Crystal, Symmetry, Case, Theory, Remark, Residual electrical resistivity [μΩ·cm], Residual resistivity per unit defect concentration [μΩ cm per % of sites]
Rh, Fm-3m, "randomly placed Mo atoms on Rh sites, 12.0 per 100 lattice sites, atoms at rest, averaged over directions", r2SCAN + Kubo-Greenwood on PBEsol geometries, -, 25.2, 2.1
W, Im-3m, "randomly placed S atoms on W sites, 3.0 per 100 lattice sites, atoms at rest, averaged over directions", r2SCAN + Kubo-Greenwood on PBEsol geometries, "spin-orbit coupling, which is left out, would probably raise it", 37.4, 12
AlNi, Pm-3m, "rhodium atoms randomly occupying nickel lattice sites, c = 2.8/100 per lattice site, or 6% relative to Ni sites only, static ions, directional average", LDA + Kubo-Greenwood on PBEsol geometries, -, 6.1, 2.2